Within BLYP+D3(BJ), Mg2SiGeO6 (space group R3) is found to have a heat of formation of -2.6 eV per atom.
When ZnSe (F-43m) is measured, the formation enthalpy is -39.9 kcal/mol, or -0.865 eV/atom. wurtzite zinc selenide was studied in r²SCAN, where its heat of formation equals -0.8 eV per atom.
Within GGA-PBEsol, GaAlSb2 (space group #166) is found to have a heat of formation of 0.0 eV per atom.
SnSi3O8 (space group #71) was studied in SCAN, where its heat of formation equals -2.6 eV per atom.
Measurements on TaAl (phase not stated) find a formation enthalpy of -19.2 kcal/mol (298 K). Within SevenNet-l3i5 (machine-learned potential), TaAl (space group P-3m1) is found to have a heat of formation of 0.0 eV per atom.
MgCdSe2 (space group #166) was studied in PW91, where its heat of formation equals -0.9 eV per atom.
Within MS2, CdPbSe2 (space group #115) is found to have a heat of formation of -0.4 eV per atom.
Within GGA-PBEsol, Mg4AgAu3Sb4 (space group P-43m) is found to have a heat of formation of -0.4 eV per atom.